Formula & Symmetry & System & Functional & Remark & Result \\
\hline
M-type GdTaO4 & C2/c & Rh substituting for Ta, 1 in 4 & DSH & - & computed energy of the lowest unoccupied state relative to the highest occupied state 2.811 eV; total spin magnetic moment of the cell 30 μB; max. atomic spin moment m_s 6.987 μB \\
orthorhombic InGaTe5 & Cmc21 & - & PET-OMAD-S+D3(BJ) (machine-learned potential) & - & shear modulus (VRH average) 16.81 GPa; Hill Young's modulus E_H 42.73 GPa; frequency of the highest optical mode at Γ in the computed cell 229.5 1/cm; energy relative to the composition-weighted average of Ga2Te5 and In2Te5 in their Cmc21 forms 3.238 meV/atom; Hill-averaged Poisson ratio 0.271 \\
cubic ZrRhNiIn & F-43m & substitutional Ag impurity at the In site, 1 in 8 & DFT (PBEsol) & - & substitution energy E_sub 1.0 eV \\
monoclinic TiPdAu6 & C2/m & substitutional Cd impurity at the Pd site, 1 in 4 & DFT (r2SCAN) & - & lattice parameter a 9.000 Å; b-axis lattice constant 4.100 Å; unit cell dimension c 8.340 Å; average of the 12 shortest interatomic distances from the doping site 2.930 Å; lattice volume change on a per-atom basis 0.891 % \\
tetragonal beryllium dihydride & I-42d & (110)-oriented surface, 11.1 Å film & DFT (PBEsol) & - & electron affinity (EA) 3.9 eV \\
trigonal TiTaW & P3m1 & - & OFR2 & - & density of states N(E) averaged over approximately E_F ± 0.2 eV 1.090 states/eV per atom; ⟨v_F⟩ 3.297 10⁵ m/s \\
orthorhombic MnZnF4 & Pnc2 & - & r2SCAN+rVV10 & not the ground state & max. atomic spin moment m_s 4.412 μB \\
Cu3HgCo4S8 & R-3m & - & hybrid DFT (HSE06) & doubtful: it includes the strain energy of another functional's geometry & energy relative to the composition-weighted average of HgCoS2 and CuCoS2 in their R-3m forms 29.30 meV/atom \\
CuF3 & - & Br substituting for F in a sheet, 1 in 24 & DFT (PBEsol) & doubtful: two programs disagree under PBEsol & total spin magnetic moment of the cell 16 μB; max. atomic spin moment m_s 1.093 μB \\
hexagonal Zr3PdAu2Zn3 & P-62m & (10-10)-oriented surface, 19.3 Å film & optB88-vdW & - & vacuum work function 4.4 eV \\
orthorhombic Ti3MoIr & Cmcm & - & DFT (PBEsol) & - & volume 15 Å³/atom \\
trigonal CsKCd2P2 & P-3m1 & (11-20)-oriented surface, 6.6 Å film & PBEsol+D3(BJ) & doubtful: it includes the strain energy of another functional's geometry & surface energy σ 0.7 J/m^2 \\
monoclinic RuCoNi & C2/m & (100)-oriented surface, 5.2 Å film & DFT (r2SCAN) & - & surface energy σ 2.5 J/m^2 \\
tetragonal Sc4PS4 & I4/m & - & DFT (r2SCAN) & - & density of states N(E) averaged over approximately E_F ± 0.2 eV 0.284 states/eV per atom \\
LaCu2Zn4 & I4/mmm & (101) surface, 4.0 Å film & r2SCAN+D3(BJ)+SOC & - & density of states N(E) averaged over approximately E_F ± 0.2 eV 0.686 states/eV per atom \\
hexagonal Nb2CN & P-6m2 & (11-20)-oriented surface, 6.0 Å film & DFT (PBEsol) & - & density of states N(E) averaged over approximately E_F ± 0.2 eV 0.656 states/eV per atom \\
monoclinic Co3PdNi4 & Pm & substitutional Fe impurity at the Co site (next to 6 Co, 5 Ni and 1 Pd), 1 in 12 & DFT (PBEsol) & - & density of states N(E) averaged over approximately E_F ± 0.4 eV 1.183 states/eV per atom; spin polarization ratio near the Fermi energy -67.40 %; total spin magnetic moment of the cell 33.22 μB; max. atomic spin moment m_s 2.739 μB \\
tetragonal MoIr2Co & I4/mmm & (100)-oriented surface, 3.8 Å film & DFT (PBEsol) & - & magnetic moment per atom 0.1 μB per atom \\
rhombohedral silicon monophosphide & R3m & nanosheet, 1 layer & DFT-LDA & - & m_e* 0.25 mₑ \\
tetragonal Pt2Co2SiGe & P4mm & substitutional Ni impurity at the Co site, 6.25% Ni & DFT (r2SCAN) & - & lattice parameter a 3.588 Å; unit cell dimension c 6.138 Å; average of the 12 shortest interatomic distances from the doping site 2.576 Å; lattice volume change on a per-atom basis -0.033 % \\
MnS & I-4m2 & Cl substituting for S, 1 in 16 & SOGGA & doubtful & total spin magnetic moment of the cell 0.000 μB; max. atomic spin moment m_s 3.912 μB \\
cubic Pt7Cu & Fm-3m & substitutional Mg impurity at the Cu site, 1 in 4 & DFT (PBEsol) & doubtful & substitution energy E_sub -2.1 eV \\
orthorhombic silicon(IV) oxide & Cmc21 & neutral interstitial O, 24-atom cell, O-rich & MACE-MPA-0 (machine-learned potential) & - & energy of formation 1.7 eV \\
monoclinic MnSnSe4 & P2/m & - & rVV10 & - & magnetic moment per atom 0.5 μB per atom \\